Computed values

DFT-PBE gives monoclinic SnSiS₄ in P2 a mean distance from the S site to its first shell of neighbours of 2.231 Å.

PBE+D3(BJ) gives monoclinic Hg₂ZnS₃ in C2 a mean distance from the S site to its first shell of neighbours of 2.389 Å.

PBE+D3(BJ) gives BiSbS3 in C2/m a mean distance from the S site to its first shell of neighbours of 2.810 Å.

DFT-PBEsol gives HfZr3S8 in Pm a mean distance from the S site to its first shell of neighbours of 2.604 Å.

rev-vdW-DF2 gives monoclinic SnGeSb₈S₁₄ in P2/m a mean distance from the S site to its first shell of neighbours of 2.792 Å.

DFT-r2SCAN predicts that HfGeSi2S8 in P3m1 (remark: doubtful: the result may have an error that comes from the set-up or the analysis) has a mean distance from the S site to its first shell of neighbours of 2.177 Å.

DFT-PBEsol predicts that HfZrS4 in P21/m has a mean distance from the S site to its first shell of neighbours of 2.863 Å.

DFT-PBE gives monoclinic FeCo₂S₄ in C2/m a mean distance from the S site to its first shell of neighbours of 2.293 Å.

DFT-PBEsol predicts that InGaAl2S6 in Pm has a mean distance from the S site to its first shell of neighbours of 2.382 Å.

DFT-PBEsol gives NaCuH2S2 in C2 a mean distance from the S site to its first shell of neighbours of 1.375 Å.